DFT-r2SCAN run on TaSi4C5 (P3m1, trigonal), Sb-on-Si substitution (site 1 of 4), 1 in 16 finished: cell length a = 3.146 Å, lattice parameter c = 13.23 Å, average nearest-neighbor distance at the 4-coordinate dopant site = 2.077 Å, relative change in volume per atom = 2.128 %
DFT-PBE run on vacancy-ordered double perovskite Cs2SnCl6 (Fm-3m), Rb substituting for Cs, 1 in 8 finished: cell length a = 10.70 Å, average nearest-neighbor distance at the 12-coordinate dopant site = 3.754 Å, relative change in volume per atom = -1.044 %
DFT-PBE run on rutile titanium dioxide, Nb-on-Ti substitution, 1 in 8 finished: cell length a = 4.677 Å, lattice parameter c = 2.981 Å, average nearest-neighbor distance at the 6-coordinate dopant site = 1.997 Å, relative change in volume per atom = 1.753 %
DFT-PBE run on Hf5N5O2 (C2/m, monoclinic), Ti-on-Hf substitution (next to 4 N and 2 O), 1 in 15 finished: cell length a = 10.38 Å, lattice constant b = 3.068 Å, lattice parameter c = 9.122 Å, average nearest-neighbor distance at the 6-coordinate dopant site = 2.126 Å, relative change in volume per atom = -1.109 %